Calculated properties

Formula; Case; Functional; Remark; Gibbs energy barrier at 25 °C (largest rise from the reactants or any minimum reached first) [kJ/mol]; Log10 of the Eyring rate per bond in s⁻¹ (25 °C, in pure water)
the aqueous cleavage of the Si-Si bond of SiH2F-SiH3 (a cluster model of silicon) by water; 3 further explicit waters, in pure water, associative path; ωB97M-V/C-PCM//B3LYP-D4; "this method missed its lab check; the vibrations don't confirm a saddle"; 102.8; -5.2